Calculated properties

## Zr2GeC (space group R-3m)
PET-MAD-S 1.6 (machine-learned potential) results
softest optical mode frequency at q = 0 (negative if unstable): 138.0 cm^-1